We ran harmonic transition-state theory on optB88-vdW//rev-vdW-DF2 on OH(a) → H(a) + O(a) on the (10$\bar{1}$5) face of ruthenium precovered with oxygen at 8.9 atoms/nm² (lateral cell area: 1.35 nm²) (remark: the same calculation in rev-vdW-DF2 missed its lab check on clean surfaces' barriers; the layer rearranges into a higher form than its reference, and a lower one may exist; the barrier may be too high, as the path starts above the reactants' lowest state; the search may have missed a lower arrangement of the layer) and found that its log10 of the backward rate constant in s⁻¹ (300 °C, per site at unit coverages) is 7.9.
We ran harmonic transition-state theory on RPBE//rev-vdW-DF2 on the surface step MoF5* + SiI3* → MoF4* + SiFI3* on the silicon-terminated (110) face of Mo5Si3 (remark: a lower minimum than the products' lies just after the saddle) and found that its log10 of the backward rate constant in s⁻¹ (300 °C, per site at unit coverages) is 9.0.